First-principles data

[DFT-HSE06] N-vacancy center plus extra H in the near-interface region of the Si2N2O/Si(001) structure, 0.2 Å into the Si from interface 1 (remark: one site in one model; the defect moves or rebonds away from this site; includes a wider rearrangement of the stack; not checked against measurements): dissociation energy for release of a free H atom, defect charge q = 0 in both initial and final states = 3.10 eV, E_bind (isolated H atom reference, EF = E_VBM(Si), > 0 if bound) = 2.44 eV, hydrogen binding energy referenced to the free atom for a Fermi level in the middle of the silicon band gap (positive when bound) = 3.00 eV, E_bind (isolated H atom reference, EF = E_CBM(Si), > 0 if bound) = 2.73 eV
[DLPNO-CCSD(T)/CBS//B3LYP-D4 plus ωB97M-V/SMD solvation] Si-O bond breaking by F⁻(aq) in SiO2 modeled as a SiF3-OSi(OH)3 cluster, 2 further explicit waters, etchant at 1 mol/L, associative path (remark: this method missed its lab check): Gibbs free energy of the product complex relative to the separated reactants at 25 °C = -45.7 kJ/mol
[DFT-r2SCAN] amorphous Ga2O3, Ga atom (bonded to 4 O; 3.36 Å from the defect) at an O vacancy holding one H (charge +1; as H on metal; the missing O was bonded to 3 Ga; nearest metals Ga at 1.9 Å, Ga at 1.9 Å, Ga at 2.2 Å, Ga at 3.2 Å and Ga at 3.4 Å) (remark: such values missed their lab check; a learned potential made the glass): NQCC C_Q for Ga-71 = 21.1 MHz, ηQ = 0.43
[binary-encounter-Bethe (BEB) theory on G0W0 levels//ωB97X-D3(BJ)] gaseous RuFCl, name: chlorofluororuthenium (remark: not checked against measurements): maximum total EI cross section = 9.85 Å², incident electron energy at maximum ionization cross section = 83 eV
[r2SCAN on HSE06 geometries] monoclinic ZrO2 (P21/c), Rh on Zr's site, charge +1, spin 1, about C1 symmetry, nucleus: O with 1 Rh at 1.91 Å and 2 Zr at 2.13 to 2.14 Å, 1.91 Å from the atom with the most spin, mean of 2 alike (remark: in a test radical the isotropic part was over 25% off the all-electron value): ¹⁷O isotropic hyperfine coupling constant = -7.84 MHz, anisotropic ¹⁷O hyperfine coupling constant b (A∥ = a + 2b) = -9.05 MHz
[DFT-r2SCAN] 4H-SiC (P63mc), F on C's site next to Sc on Si's site, 4H polytype, charge -1, C1 symmetry, atom: the defect's F, with 1 Si and 1 Sc as neighbours: largest principal self-force constant with all other atoms frozen = 38.8 eV/Å², on-site force constant along the intermediate principal axis (all other atoms fixed) = 4.99 eV/Å², self-force constant along the softest principal axis with the rest of the lattice frozen = 2.07 eV/Å²
[r2SCAN+rVV10] short-circuited SrNbO3(001)/wurtzite GaN(0001)/SrNbO3(001) capacitor with NbO2-terminated electrodes, 8 cation planes thick, cubic perovskite SrNbO3 strained to fit the film, single domain, planes counted from the interface that the polarization points away from (remark: not checked against measurements; an interface reacted): local density of states at the Fermi energy in cation plane 1 = 0.0057 per eV per cation, local density of states at the Fermi energy in cation plane 2 = 0.00033 per eV per cation, local density of states at the Fermi energy in cation plane 3 = 4.6e-05 per eV per cation, local density of states at the Fermi energy in cation plane 4 = 1.2e-05 per eV per cation, local density of states at the Fermi energy in cation plane 5 = 2.9e-05 per eV per cation, local density of states at the Fermi energy in cation plane 6 = 0.00019 per eV per cation
[DFT-PBEsol] β-Si3N4(0001) with NH2 and NH coverages of 6.0 and 6.0 nm⁻², band of the bend of NH bonded to Hf and N (mixed with the twist of NH2 bonded to Hf and N; one mode per cell) at the reacting site after the step N-HfCl3* + N2H4 → N-HfCl2(NHNH2)* + HCl (earlier: HfCl4 binds at N-H and loses Cl as HCl), 1.5 nm² cell (remark: not checked against measurements; the product may have lower forms): out-of-plane IR intensity per cell = 2.0 km/mol
[DFT-HSE06] wurtzite GaN (P63mc), Cd on Ga's site next to Mn on Ga's site, charge 0, spin 3/2, about Cs symmetry, nucleus: N with 1 Mn at 1.79 Å, 2 Ga at 1.96 Å and 1 Cd at 2.26 Å, 1.79 Å from the atom with the most spin: isotropic hyperfine parameter A_iso of ¹⁴N = -4.96 MHz, dipolar hyperfine coupling T of ¹⁴N (A∥ = A_iso + 2T) = -1.87 MHz, e²Qq/h (¹⁴N) = 1.28 MHz, quadrupolar asymmetry parameter ηQ = 0.41, local spin population from Voronoi analysis = -0.121 electrons, site-projected net spin of s character (PAW sphere) = -0.008 electrons
[DFT-r2SCAN] titanium aluminum carbide (Ti2AlC) (P63/mmc, No. 194), germanium-for-carbon substitution (Ge_{C}): net Bader charge of germanium = -1.46 e, atomic magnetic moment of germanium = 0 μB, relaxation volume = 17.1 Å3, closest Ge-Ti contact = 2.34 Å
[PBEsol on HSE06 geometries] α-Al2O3 (R-3c), Ga on Al's site next to Ga on Al's site, charge +1, spin 1/2, about C1 symmetry: net spin magnetization summed over all Al sites = -0.01 electrons, net spin magnetization summed over all Ga sites = 0.00 electrons, net spin magnetization summed over all O sites = 1.01 electrons
[r2SCAN+rVV10] layered hexagonal (held flat) ZnO with Be on 8.33% of the cation sites, clamped to the wurtzite phase's (0001) plane at 0% biaxial strain, one quasi-random Zn44Be4O48 cell (remark: not checked against measurements): ΔE vs. wurtzite film = 246.1 meV per formula unit
[r2SCAN with HSE06 band edges] alpha-quartz GeO2, platinum-for-germanium substitution (Pt_{Ge}) (remark: spin-orbit coupling matters here, and is left out; less sure for a partly filled d or f shell; an unsure finite-size correction; the carriers may be the host's own; a charge may not be stable; the host's gap may be too narrow): (3+/2+) triple donor level above the valence band = 0.74 eV, (3+/2+) triple donor level below the conduction band = 4.74 eV
[r2SCAN on HSE06 geometries] wurtzite AlN (P63mc, No. 186), complex of a zirconium-for-aluminum substitution and a boron-for-aluminum substitution (Zr_{Al}–B_{Al}), charge -1, spin 1, about Cs symmetry, nucleus: Zr with 5 N at 2.13 to 2.60 Å, part of the defect and with the most spin (remark: not checked against measurements; sensitive to the k-mesh): quadrupolar coupling constant of ⁹¹Zr = 23.8 MHz
[rev-vdW-DF2] conversion of adsorbed Ru(cymene)(chd) into adsorbed Ru(cyclo[C(CH(CH2)(CH3))CHCHC(CH3)CHCH])(chd) and adsorbed H on Ru(10-15) precovered with 5.9 NH per square nanometre, 1.69 nm² cell, chd: 1,3-cyclohexadiene, cymene: p-cymene (remark: this method missed its lab check on clean surfaces' barriers; the layer rearranges into a higher form than its reference, and a lower one may exist; the search may have missed a lower arrangement of the layer; a lower path, on which other bonds change too, may exist): apparent activation barrier, referenced to the gas-phase reactant = -1.41 eV, transition-state energy relative to that on the clean surface, both referenced to the gas phase = 3.56 eV
[DFT-r2SCAN] cubic InP (F-43m, No. 216), sodium-for-indium substitution (Na_{In}), charge -2, atom: P with 3 In at 2.50 Å and 1 Na at 2.62 Å, 2.6 Å from the defect: ground-state partial charge on phosphorus from Bader analysis = -0.92 e, defect-induced change in the Bader charge on phosphorus = -0.08 e
[DFT-r2SCAN] amorphous In-Ga oxide (In:Ga = 1:5), Ga atom (bonded to 5 O; 2.74 Å from the defect) at interstitial H (charge +1; as a hydroxyl; nearest metals Ga at 2.3 Å, Ga at 2.5 Å, Ga at 2.7 Å, In at 2.9 Å and In at 3.1 Å) (remark: such values missed their lab check; a learned potential made the glass): NQCC C_Q for Ga-71 = 12.5 MHz, ηQ = 0.88
[RPBE] a single W adatom on two layers of pseudomorphic Ru on Pt(111) (remark: the same calculation in r2SCAN+rVV10 missed its lab check on metal adatoms; the added element's arrangement is assumed): adatom adsorption energy, E_ads = E(slab+atom) − E(slab) − E(atom) = -6.178 eV
[DFT-HSE06] H interstitial near the amorphous HfO2/amorphous SiO2 interface, 1.8 Å into the amorphous HfO2 from interface 1, bonded to 1 O at charge +1, bonded to 2 Hf at charge -1 (remark: one site in one model; a metastable level; the H stays a proton, with its electrons on the stack's own atoms; not converged with the cell's size; its depth differs with its charge; this method missed its lab check; includes rebonding): vertical defect level above the valence band edge of amorphous HfO2, charge state 0 to +1 = 3.07 eV, E_rel (q: 0 → +1, after the vertical transition) = 1.82 eV, ΔQ between the relaxed geometries of charge states +1 and 0 = 19.6 amu^½ Å
[RPBE] TiO2 (P42/mnm), rutile-type structure, in shear on (001) along [010], other stresses relaxed (remark: past the first instability in r2SCAN): true shear stress at a shear strain of 24.5% = 25.6 GPa, true shear stress at a shear strain of 28% = 28.6 GPa, true shear stress at a shear strain of 31.5% = 31.1 GPa, true shear stress at a shear strain of 35% = 30.2 GPa
[DFT (LDA)] perovskite (BaZrO3)_8 cell with Ga occupying 1 and Nb occupying 1 of the Zr positions, lowest arrangement found, stress-free, space group C2/m, pseudocubic axes a ≤ b ≤ c (remark: the same calculation in PBEsol on the r2SCAN+rVV10 structure missed its lab check): aa component of the electronic dielectric tensor = 5.01, electronic dielectric constant ε∞ along b = 5.01, c-axis electronic dielectric constant = 5.00
[r2SCAN+rVV10 on r2SCAN geometries] excess Sc atom in a SiC:H dielectric with 42% H, Fermi level at mid-gap (remark: not checked against measurements; the glass is a bond-switching model; no lower charge was tried; charge or spin leaves the guest in some cells): energetically favored charge state = 0.00 e
[DFT-r2SCAN] amorphous In-Zn oxide (In:Zn = 1:1), Zn atom (bonded to 4 O; 3.06 Å from the defect) at interstitial H (charge -1; as a hydroxyl; nearest metals Zn at 2.4 Å, Zn at 2.5 Å, Zn at 2.8 Å, Zn at 2.8 Å and Zn at 2.8 Å) (remark: such values missed their lab check; a learned potential made the glass; it may ionize in a larger cell; metals trap two of the electrons, and in HSE06 such forms are almost never as stable as charge +1): ⁶⁷Zn NQCC (C_Q) = -16.1 MHz, ηQ = 0.79
[DD-RSH-CAM] hafnium zirconium oxide (HfZrO4) (P21, No. 4), rhenium-for-zirconium substitution (Re_{Zr}), an ordered alloy: emission FWHM at room temperature for hole capture in charge state 0 = 0.76 eV